crystal; space group; case; theory; remark; surface energy [J/m²]
PtPdNi2(11-20); R3m; t_film = 5.3 Å; r²SCAN; -; 1.96
Na4HgP2(11-20); R-3m; t_film = 5.0 Å; PBEsol; -; 0.35
TaNb2CrN2(100); P4/nmm; t_film = 4.6 Å; PBEsol; -; 2.98
CuNiSbS3; P212121; (010) surface, 11.1 Å film; LDA; doubtful: it includes the strain energy of another functional's geometry; 0.84
Ta4GaGeC2; P-6m2; (11-20) surface, 6.3 Å film; PBEsol; -; 2.74
MgSO4(110); I41/amd; t_film = 7.0 Å; MACE-MPA-0+D3(BJ) (machine-learned potential); -; 0.75
HfCu4Zn4(110); I4/mmm; t_film = 11.9 Å; r²SCAN+SOC; doubtful: it includes the strain energy of another functional's geometry; 1.31
Y2NiAs2(11-20); P63/mmc; t_film = 8.1 Å; LDA; doubtful: it includes the strain energy of another functional's geometry; 1.61
ordered In0.4Al0.6P0.4As0.6(100); Imm2; t_film = 8.1 Å; SevenNet-0 (machine-learned potential); -; 0.55
Pd4CuIn; C2/m; (110) surface, 10.4 Å film; HSE06; doubtful: it includes the strain energy of another functional's geometry; 1.48
Y3PSb2(100); I4/mmm; t_film = 8.4 Å; HSE06; doubtful: it includes the strain energy of another functional's geometry; 1.11
NiMoO4; Cmcm; (110) surface, 9.4 Å film; r²SCAN+rVV10; doubtful: it includes the strain energy of another functional's geometry; 2.40